Simulation summary

| compound | functional | reaction energy ΔE for the diffusion step [eV] | E_m [eV] |
|---|---|---|---|
| O hopping along O-Si⁴⁺-O at a Si(110)/SiO2 interface, model H (around 10: Si-O-Si 122° and 120°) | PET-MAD (a learned potential) | 0.444 | 1.37 |
| C migration along O-Si⁴⁺-O at the Si(110)/SiO2 interface under +3.2% strain (model A, around site 8, Si-O-Si angles 129° and 153°) | PET-MAD (a learned potential) | -0.442 | 1.81 |